First-principles data

Within harmonic transition-state theory on rev-vdW-DF2, the reaction Si(CH3)2* → SiCH3* + CH3* on Al-terminated θ-CuAl2(001) (remark: this method missed its lab check on barriers) is found to have a log10 of the forward rate constant in s⁻¹ at 200 °C of 2.9, a log10 of the forward rate constant in s⁻¹ at 300 °C of 4.6, a log10 of the forward rate constant in s⁻¹ at 400 °C of 5.8 and a log10(k_rev/s⁻¹) at 300 °C, per site at unit coverages of 4.4.

Within HSE06 on r2SCAN geometries, an O atom (bonded to 1 In and 2 Ga; to 1 In, 1 Ga and 1 Zn without the defect; 2.35 Å from the defect) at an O vacancy holding two H (charge +2; as one H on metal and a hydroxyl; the missing O was bonded to 2 In and 2 Zn; nearest metals Zn at 1.7 Å, Zn at 1.9 Å, In at 2.9 Å, In at 3.4 Å and Ga at 3.5 Å) in a-InGaZnO₄ cooled at a rate of 270 × 10¹² K/s (remark: such values missed their lab check; a learned potential made the glass; includes a lasting rearrangement of the glass) is found to have a ¹⁷O NMR quadrupolar coupling parameter C_Q of 5.84 MHz.